First-principles data

r2SCAN run on AlGaPd2Sr [P4/nmm] finished: strontium electric field gradient (Vzz) = 0.99 ×10²¹ V/m², EFG asymmetry parameter η at the Sr site = 0.00, modulus of the strontium nuclear quadrupole coupling e²Qq/h = 7.27 MHz, highest ν_NQR(Sr) = 1.21 MHz, gallium electric field gradient (Vzz) = -2.72 ×10²¹ V/m², EFG asymmetry parameter η at the Ga site = 0.00
r2SCAN run on ErSF [P4/nmm] finished: sulfur electric field gradient (Vzz) = -2.65 ×10²¹ V/m², EFG asymmetry parameter η at the S site = 0.00, modulus of the sulfur nuclear quadrupole coupling e²Qq/h = 4.45 MHz, highest ν_NQR(S) = 2.23 MHz, fluorine electric field gradient (Vzz) = 1.52 ×10²¹ V/m², EFG asymmetry parameter η at the F site = 0.00
r2SCAN+rVV10 run on Bi3SbSe3 [P2_1/m] finished: antimony electric field gradient (Vzz) = -3.03 ×10²¹ V/m², EFG asymmetry parameter η at the Sb site = 0.45, modulus of the antimony nuclear quadrupole coupling e²Qq/h = 39.8 MHz, highest ν_NQR(Sb) = 11.5 MHz
r2SCAN run on AuMgO2 [Cmmm] finished: magnesium electric field gradient (Vzz) = -1.47 ×10²¹ V/m², EFG asymmetry parameter η at the Mg site = 0.34, modulus of the magnesium nuclear quadrupole coupling e²Qq/h = 7.06 MHz, highest ν_NQR(Mg) = 2.07 MHz
r2SCAN+rVV10 run on CsI7Br12 [P-1] finished: cesium electric field gradient (Vzz) = -4.46 ×10²¹ V/m², EFG asymmetry parameter η at the Cs site = 0.83, modulus of the cesium nuclear quadrupole coupling e²Qq/h = 0.370 MHz, highest ν_NQR(Cs) = 0.073 MHz
r2SCAN run on Sn6Au2Pd [C2/m] finished: palladium electric field gradient (Vzz) = -4.15 ×10²¹ V/m², EFG asymmetry parameter η at the Pd site = 0.20, modulus of the palladium nuclear quadrupole coupling e²Qq/h = 66.2 MHz, highest ν_NQR(Pd) = 19.7 MHz
r2SCAN run on AlGaTi [I4_1/amd] finished: titanium electric field gradient (Vzz) = 1.58 ×10²¹ V/m², EFG asymmetry parameter η at the Ti site = 0.97, modulus of the titanium nuclear quadrupole coupling e²Qq/h = 9.42 MHz, highest ν_NQR(Ti) = 1.81 MHz, gallium electric field gradient (Vzz) = -5.67 ×10²¹ V/m², EFG asymmetry parameter η at the Ga site = 0.98
r2SCAN run on Sn2Cu2Sr [C2/m] finished: strontium electric field gradient (Vzz) = -3.36 ×10²¹ V/m², EFG asymmetry parameter η at the Sr site = 0.84, modulus of the strontium nuclear quadrupole coupling e²Qq/h = 24.8 MHz, highest ν_NQR(Sr) = 3.89 MHz, copper electric field gradient (Vzz) = 2.61 ×10²¹ V/m², EFG asymmetry parameter η at the Cu site = 0.40